r²SCAN+rVV10 run on amorphous In2O3, one H2 molecule, at one cell's bottleneck, in a ring of 4 In and 4 O atoms, centred 1.81 Å from the nearest atom of the undisturbed glass, closest contact H to O 1.89 Å, at the transition state (remark: a learned potential made the glass; bonds of the glass change; for the intact gas, which may also react with the glass) finished: q_Bader(molecule) = -0.03 e, separation of the bonded atoms in the molecule = 0.756 Å, maximum atomic displacement of the glass = 0.70 Å, energy cost of deforming the glass = 0.70 eV
HSE run on O_i point defect near the interface of a-Al2O3 on a-In3GaZn2O8, 1.4 Å from interface 2 inside amorphous Al2O3, coordinated by 1 Al + 2 O in the +2 charge state and by 3 Al + 1 In in the -2 state (remark: one site in one model; the glass itself may hold the carrier; this method missed its lab check) finished: Fermi level above the amorphous In3GaZn2O8 VBM at which charge states +1 and 0 have equal formation energy = 0.17 eV, E_CBM(a-In3GaZn2O8) − ε(+1/0) = 2.09 eV, Fermi level above the amorphous Al2O3 VBM at which charge states +1 and 0 have equal formation energy = 0.61 eV, E_CBM(a-Al2O3) − ε(+1/0) = 4.83 eV
r²SCAN+rVV10 run on monoclinic ZrO2(-111) hydroxylated to 4.5 bridged OH groups/nm², surface O atom (bonded to 2 Zr, and to Zr of the adsorbate; 0.3 Å below the adsorbate-free surface's top heavy atom) beside the adsorbed product of the step O-H* + ZrBr4 → O-ZrBr3* + HBr, areal coverage of 0.75 per square nanometer (remark: the product may have lower forms) finished: length of the shortest oxygen–zirconium bond = 2.15 Å, longest O–Zr bond length = 2.26 Å, oxygen–zirconium bond distance to the adsorbate = 2.00 Å
HSE06 ΔSCF on r²SCAN geometries run on amorphous phase of In-Ga-Zn-O with 3:1:1 cation stoichiometry, Zn atom (neighbours O at 1.95, 1.97, 2.03 and 2.07 Å; nearest metal In at 3.10 Å), undefected host, quenched structure no. 5 (remark: not checked against measurements; a learned potential made the glass) finished: XPS chemical shift ΔEb of the Zn 2p level relative to its mean in the defect-free film = 0.12 eV